zinc uranate (Cmmm, no. 65) by r2SCAN → B_0 151 GPa
Hf2ScCaN4 (R-3m, no. 166) by r2SCAN → B_0 210 GPa
disilicon carbide (I-42d, no. 122) by r2SCAN → B_0 141 GPa
Sc2ZrTi2N5 (R-3m) by r2SCAN → B_0 252 GPa
AlFe4Si3 (R3, no. 146) by r2SCAN → B_0 180 GPa
HfGeAs (P4/nmm, no. 129) by r2SCAN → B_0 122 GPa
Tl2SiF6 (P-3m1) by r2SCAN → B_0 31 GPa
Ga2MgTe4 (Pc, no. 7) by r2SCAN+rVV10 → B_0 31 GPa
RuCoP2 (Pmc2_1, no. 26) by r2SCAN → B_0 211 GPa
Re5WNb2N12 (Amm2, no. 38) by r2SCAN → B_0 250 GPa
BaNb2O6 (P-3) by r2SCAN → B_0 90 GPa
sulvanite-type copper tantalum sulfide (P-43m, no. 215) by r2SCAN → B_0 42 GPa
TiO4H4 (Fdd2, no. 43) by r2SCAN+U+rVV10 → B_0 76 GPa
LaLi3As2 (R-3m, no. 166) by r2SCAN → B_0 52 GPa
Al3AsS3 (C222_1, no. 20) by r2SCAN+rVV10 → B_0 49 GPa
Al9Co2K (P6/mmm, no. 191) by PBEsol → B_0 79 GPa
Ca4AuSb2 (I-42d) by r2SCAN → B_0 40 GPa
Rh3SbTe2 (Cmcm) by r2SCAN+rVV10 → B_0 142 GPa
RuCo3Ta2 (P6_3/mmc, no. 194) by r2SCAN → B_0 219 GPa
BeGa2O4 (R-3) by r2SCAN → B_0 160 GPa
Mn9Ge (P4/m) by r2SCAN → B_0 79 GPa
MoCu2O6 (P4_2/mnm, no. 136) by r2SCAN+U → B_0 196 GPa
Hf3Si2N6 (R-3m, no. 166) by r2SCAN → B_0 116 GPa
pyrite-type CdSe2 by r2SCAN+rVV10 → B_0 61 GPa